When CsCl-type CoSi (Pm-3m) is calculated with r²SCAN, the density is 6.85 g/cm³, the cohesive energy is 5.02 eV/atom and the states at Fermi level is 0.287 per eV per atom. Measurements on CoSi (P213) find a density of 6.58 g/cm³.
We ran r²SCAN on Tb$_{3}$CuSnS$_{7}$ (P6$_{3}$) and found that its density is 5.71 g/cm³ and its energy above competing phases is 4 meV/atom. Experiment gives Tb3CuSnS7 (P63) a density of 5.79 g/cm³ (hexagonal, X-ray density).
When the (112) face of TiMnPt$_{2}$ (I4/mmm) is calculated with r²SCAN, the work function is 4.45 eV.
We ran r²SCAN on the (010) surface of YPd4Au3 (Pmma) and found that its surface energy is 1.39 J/m2.
We ran r²SCAN on Cr$_{2}$TiS$_{4}$ (C2/m) and found that its calculated band gap is 0.00 eV.
When Ag$_{2}$B$_{2}$Se$_{3}$S (C2) is calculated with derived from DFT (r2SCAN), the band gap of the r2SCAN run from which G0W0 starts is 2.10 eV.
We ran r²SCAN on Ti6PtAu (Pm-3) and found that its bulk modulus is 153 GPa.
When the (111) face of Ti$_{3}$Ni$_{4}$As$_{4}$ (Pm) (nonmagnetic calculation) is calculated with r²SCAN, the surface energy is 1.49 J/m2.
When Ti3TaC2 (R-3m) is calculated with r²SCAN, the magnetic moment is 0.00 μB/atom.
We ran r²SCAN on Fe$_{2}$TcAl (Fm$\bar{3}$m) and found that its magnetic moment is 0.00 μB/atom.
When the (10$\bar{1}$) face of MgZr$_{5}$N$_{6}$ (C2/m) is calculated with r²SCAN, the surface energy is 1.53 J/m2.
We ran r2SCAN+rVV10 on the (211) surface of chalcopyrite LiInSe2 (I-42d) and found that its surface energy is 0.68 J/m2.
When Nd$_{2}$Mn$_{3}$Cu$_{9}$As$_{7}$ (P$\bar{6}$) is calculated with r²SCAN, the formation energy is -0.46 eV/atom.
When SrPtSn (Pnma) is calculated with r2SCAN+rVV10, the calculated band gap is 0.00 eV.
We ran r2SCAN+rVV10 on Hg$_{3}$ZnS$_{4}$ (P$\bar{4}$3m) (gap: HSE06, wavelength: 589, thickness: 500) and found that its calculated Kane energy of the transition across the least direct gap is 7.63 eV.
We ran PBEsol+DMFT at 600 K with J = 0.1 eV, paramagnetic on Mg$_{2}$VO$_{4}$ (I4$_{1}$/amd) (j: 0.1, double counting: following, bands: pbesol, kelvin: 600) and found that its paramagnet's gap by DMFT is 1.0 eV, its paramagnet's largest lasting local moment along one axis by DMFT is 0.90 μB and its largest instantaneous local moment along one axis by DMFT is 1.45 μB.
When Ba3Sc2O5Te (P4/mmm) is calculated with HSE, the calculated least direct gap is 2.73 eV.
When YCr$_{2}$B$_{6}$ (Immm) is calculated with r²SCAN, the magnetic moment is 0.00 μB/atom.
We ran r²SCAN on the (010) face of PrTiN$_{2}$ (Pmmn) and found that its work function is 2.23 eV.
When CdCrO(PO4) (C2/c) is calculated with r2SCAN+U, the shear modulus is 62 GPa and the Young's modulus is 160 GPa.
When TmCrF$_{6}$ (Fm$\bar{3}$m) is calculated with PBEsol+DMFT at 600 K (remark: 4f levels left out), the magnetic ions' share of the states at the poorer edge of the gap by DMFT, taken as 0 if there is no gap or a wide band sets it is 84 %.
We ran r²SCAN on the (211) face of ThPd$_{3}$ (Pm$\bar{3}$m) and found that its work function is 3.80 eV.
When AuAl (Pnma) is calculated with r²SCAN, the magnetic moment is 0.00 μB/atom.
We ran r²SCAN on Ta$_{2}$Fe$_{3}$Ge (P6$_{3}$/mmc) and found that its density is 12.22 g/cm³, its energy above competing phases is -39 meV/atom, its cohesive energy is 5.87 eV/atom and its states at Fermi level is 0.88 per eV per atom.